* Cs2K2Zn4SbP3 (Cm, No. 8): PET-MAD-S 1.6 (machine-learned potential) K0 36 GPa
* Rb2AuCuTe2 (C2/m, No. 12): PET-OMAD-S (machine-learned potential) ΔHf -0.5 eV/atom
* Sr2NiO4 (I4/mmm, No. 139): PET-OMat-S (machine-learned potential) atomic volume 13 Å^3/atom
* TiNb2Mo3 (Cmm2, No. 35), (010) facet, d_slab = 11.3 Å: r²SCAN mean distance to the closest neighbouring atom 2.692 angstrom, height difference between the highest and lowest nuclei in the film 9.200 angstrom, shortest interatomic distance d_min 2.620 angstrom
* BaRhCuSn2 (F222, No. 22): GGA-PBEsol (remark: doubtful: it relaxed to a cell whose proportions differ from the given one's by over 8%) N(E) within ~0.4 eV of EF 0.696 states/eV per atom
* Ti2Ni9Zn (P4/mmm, No. 123), neutral nickel-on-zinc antisite, 48-atom simulation cell, with respect to the elemental phases: r²SCAN (remark: doubtful: it includes the strain energy of another functional's geometry) formation energy E_f 0.5 eV
* NaBaScSi2O7 (P2_1/m, No. 11): HSE computed widest band gap in the vicinity of the Fermi level 6.369 eV, computed gap between the highest occupied and lowest unoccupied levels 6.369 eV
* Zr4AuSnC2 (P-6m2, No. 187), neutral hydrogen in an interstitial position, 32 atoms per supercell: r²SCAN maximum atomic displacement in the host lattice 0.173 angstrom